DFT results

With r²SCAN, we obtain for Si (elemental silicon) a TO phonon at Γ of 519 cm⁻¹ and a LO phonon at Γ of 519 cm⁻¹. When it is measured, the zone-centre TO phonon is 518 cm⁻¹ (diamond, k = 0) and the zone-centre LO phonon is 519 cm⁻¹ (diamond, 300 K).
With LDA, we obtain for Ba2CuTeO6 (C2/m, no. 12) (remark: the highest polar mode's) a TO phonon at Γ of 670 cm⁻¹.
Calculations on Cs2HfF6 (P-3m1) with r²SCAN+D4 (remark: the highest polar mode's) yield a TO phonon at Γ of 471 cm⁻¹.
Calculations on WOCl4 (tungsten(VI) oxytetrachloride) (I4, no. 79) with revPBE (remark: the highest polar mode's) yield a TO phonon at Γ of 1005 cm⁻¹.
With revPBE, we obtain for matlockite-type bismuthyl iodide (remark: it relaxed far from the starting structure; the highest polar mode's) a TO phonon at Γ of 440 cm⁻¹.
Calculations on calcite-type FeBO3 (R-3c) with r²SCAN+rVV10 (remark: the highest polar mode's) yield a TO phonon at Γ of 1201 cm⁻¹.
Calculations on 2H-WSe2 (P63/mmc) with B3LYP (remark: it relaxed far from the starting structure; the highest polar mode's) yield a TO phonon at Γ of 302 cm⁻¹.
Calculations on CsCl-type caesium bromide (Pm-3m, no. 221) with r²SCAN0 yield a TO phonon at Γ of 70.1 cm⁻¹. As measured, CsBr (Pm-3m) has a zone-centre TO phonon of 73.8 cm⁻¹.
Calculations on rock-salt SnTe (Fm-3m) with vdW-DF-cx yield a TO phonon at Γ of 31.9 cm⁻¹. Experiment gives it a zone-centre TO phonon of 3.2 meV (rock salt, 4 K).
Calculations on double perovskite cesium sodium iron chloride (Fm-3m, no. 225) with revPBE (remark: the highest polar mode's) yield a TO phonon at Γ of 202 cm⁻¹.
Calculations on rock salt rubidium chloride with vdW-DF-cx yield a TO phonon at Γ of 115 cm⁻¹. Experiment gives RbCl (Fm-3m) a zone-centre TO phonon of 118 cm⁻¹ (single crystal, far-infrared absorption).
Calculations on rock salt barium monoxide (Fm-3m, no. 225) with rVV10 yield a TO phonon at Γ of 114 cm⁻¹. As measured, it has a zone-centre TO phonon of 155 cm⁻¹ (rocksalt).
Calculations on KPb2Cl5 (potassium lead chloride) (P21/c, no. 14) with r²SCAN+rVV10 (remark: it relaxed far from the starting structure; the highest polar mode's) yield a TO phonon at Γ of 220 cm⁻¹.
With r²SCAN+D4, we obtain for wurtzite cadmium(II) selenide (remark: the highest polar mode's) a TO phonon at Γ of 168 cm⁻¹. Experiment gives it a zone-centre TO phonon of 172 cm⁻¹ (wurtzite, E1 (E perpendicular to c)).
With HSE, we obtain for tetragonal Na3SbS4 (P-421c) (remark: the highest polar mode's) a TO phonon at Γ of 402 cm⁻¹.
Calculations on schafarzikite (FeSb2O4) with PBE+U (remark: the highest polar mode's) yield a TO phonon at Γ of 651 cm⁻¹.
Calculations on alpha-caesium chloride with PET-MAD, harmonic, on a structure that the potential relaxed and DFT didn't yield a TO phonon at Γ of 94.7 cm⁻¹. In experiments on it, the zone-centre TO phonon is 98.8 cm⁻¹ (300 K).
With vdW-DF2, we obtain for cubic thallous iodide a TO phonon at Γ of 23.5 cm⁻¹. Measurements on it find a zone-centre TO phonon of 53 cm⁻¹ (CsCl type, infrared absorption).
With MS2, we obtain for B1 strontium sulphide a TO phonon at Γ of 190 cm⁻¹. Experiment gives SrS (Fm-3m) a zone-centre TO phonon of 185 cm⁻¹.
With r²SCAN+U, we obtain for inverse spinel ferrosoferric oxide (remark: the highest polar mode's) a TO phonon at Γ of 666 cm⁻¹.
With rev-vdW-DF2, we obtain for rock salt calcium sulphide (Fm-3m, no. 225) a TO phonon at Γ of 231 cm⁻¹. In the lab, CaS (Fm-3m) shows a zone-centre TO phonon of 229 cm⁻¹.
With rev-vdW-DF2, we obtain for rock salt nickel monoxide a TO phonon at Γ of 353 cm⁻¹. Experiment gives it a zone-centre TO phonon of 390 cm⁻¹ (rock-salt, far-IR reflectance).
Calculations on rock salt barium monoselenide with PBE+D3 yield a TO phonon at Γ of 108 cm⁻¹. In the lab, BaSe (Fm-3m) shows a zone-centre TO phonon of 100 cm⁻¹.
Calculations on cubic potassium cobalt trifluoride with PBE0 (remark: the highest polar mode's) yield a TO phonon at Γ of 220 cm⁻¹.
Calculations on Mg2Si (Fm-3m) with revTPSS yield a TO phonon at Γ of 281 cm⁻¹. Measurements on it find a zone-centre TO phonon of 278 cm⁻¹ (infrared absorption maximum).
With r²SCAN0, we obtain for c-boron monophosphide a TO phonon at Γ of 853 cm⁻¹. Experiment gives it a zone-centre TO phonon of 823 cm⁻¹ (sphalerite).
With PET-MAD, harmonic, on a structure that the potential relaxed and DFT didn't, we obtain for AlAs (aluminium arsenide) a TO phonon at Γ of 353 cm⁻¹. Experiment gives AlAs (F-43m) a zone-centre TO phonon of 361 cm⁻¹.
Calculations on rock salt ytterbium(II) sulfide with revPBE yield a TO phonon at Γ of 200 cm⁻¹. Measurements on it find a zone-centre TO phonon of 203 cm⁻¹ (77 K, IR).
With r²SCAN, we obtain for K3YF6 (P21/c) (remark: the highest polar mode's) a TO phonon at Γ of 415 cm⁻¹.
Calculations on fluorite cadmium(II) fluoride with r²SCAN yield a TO phonon at Γ of 224 cm⁻¹. Measurements on it find a zone-centre TO phonon of 209 cm⁻¹ (fluorite, 298 K).
Calculations on SrBi2Nb2O9 (strontium bismuth niobium oxide) (Cmc21, no. 36) with r²SCAN+rVV10 (remark: the highest polar mode's) yield a TO phonon at Γ of 894 cm⁻¹.
With rVV10, we obtain for alpha-Sn (Fd-3m) a TO phonon at Γ of 170 cm⁻¹ and a LO phonon at Γ of 170 cm⁻¹. Experiment gives it a zone-centre TO phonon of 196 cm⁻¹ (α (diamond structure), 298 K, degenerate with LO) and a zone-centre LO phonon of 6 THz (α, 90 K, inelastic neutron scattering).